{"compound": "TaS (tantalum monosulfide)", "space_group": "P2_1/m", "method": "r2SCAN+rVV10", "formation energy [eV/atom]": -0.75}
{"compound": "PbUO4", "space_group": "Cmmm", "method": "DFT (r2SCAN)", "formation energy [eV/atom]": -2.59}
{"compound": "Mo8N7", "space_group": "P-6m2", "system": "no spin", "method": "DFT (r2SCAN)", "formation energy [eV/atom]": -0.41}
{"compound": "KBa2IrO6", "space_group": "P2_1/c", "method": "DFT (r2SCAN)", "formation energy [eV/atom]": -1.90}